DFT results

| compound | space group | functional | result |
|---|---|---|---|
| KLaMn4As4 | P4/mmm | r2SCAN | maximum on-site magnetic moment 3.81 μ_B; spontaneous magnetization 0.00 T; unsigned degree of spin polarisation at E_F 0.0 %; lowest energy among non-FM spin configurations, referenced to FM -346 meV per magnetic atom |
| cesium tetrachlorochromate(II) | No. 64 | PBE | maximum on-site magnetic moment 3.39 μ_B; spontaneous magnetization 0.20 T; lowest energy among non-FM spin configurations, referenced to FM 0.0 meV per magnetic atom |